Computed values

VGeO₄(110) surface (space group I4₁md, tetragonal), 6.6-Å-thick slab by LDA+U (remark: doubtful: it includes the strain energy of another functional's geometry) -> specific surface energy 1.59 J m-2
Y₂Pt₂In₃(100) surface (space group C2/m, monoclinic), 9.5-Å-thick slab by PET-OMAD-S (machine-learned potential) -> specific surface energy 1.17 J m-2
MnCu₃Al₆(11-20) surface (space group P3m1, trigonal), 4.1-Å-thick slab by MACE-MPA-0 (machine-learned potential) -> specific surface energy 1.16 J m-2
La₃NPBi(010) surface (space group P2₁/m, monoclinic), 8.6-Å-thick slab by PBEsol -> specific surface energy 0.95 J m-2
HgSb₂(110) surface (space group I4₁/amd, tetragonal), 6.2-Å-thick slab by LDA (remark: doubtful: it includes the strain energy of another functional's geometry) -> specific surface energy 0.75 J m-2
Pd2AuCuSn4 (space group P-3m1), (11-20) surface, 10.3 Å film by HSE06 (remark: doubtful: it includes the strain energy of another functional's geometry) -> specific surface energy 0.91 J m-2
MnSbS₂Cl(010) surface (space group Pnma, orthorhombic), 3.8-Å-thick slab by r2SCAN+rVV10 (remark: not the ground state; doubtful: it includes the strain energy of another functional's geometry) -> specific surface energy 0.37 J m-2
Ta₂Rh₃(010) surface (space group Fdd2, orthorhombic), 13.1-Å-thick slab by LDA (remark: doubtful: it includes the strain energy of another functional's geometry) -> specific surface energy 3.36 J m-2
RaPbTeO₆(11-20) surface (space group P312, trigonal), 8.3-Å-thick slab by PET-MAD-S 1.6 (machine-learned potential) -> specific surface energy 1.08 J m-2
Pd2Au2AgCu2 (space group C2/m), (001) surface, 17.7 Å film by BEEF-vdW -> specific surface energy 1.17 J m-2
Hf2As (space group P-62m), (10-10) surface, 18.7 Å film by HSE06 (remark: doubtful: it includes the strain energy of another functional's geometry) -> specific surface energy 1.40 J m-2
PdAuIn₂(110) surface (space group Fm-3m, cubic), 7.0-Å-thick slab by r²SCAN -> specific surface energy 0.59 J m-2